| Formula | System | Method | Remark | Intrinsic coercive field from the path's steepest slope (forward) [MV/cm] | Intrinsic coercive field from the path's steepest slope (backward) [MV/cm] |
|---|---|---|---|---|---|
| wurtzite AlN alloyed with La at 8.33% of cation sites, with La filling contiguous (0001) planes in turn | σ = 0, Al44La4N48 cell, uniform +P → layered hexagonal → −P switching | LDA | the same calculation in r2SCAN+rVV10 missed its lab check; real films switch at far lower fields | 30.1 | 30.0 |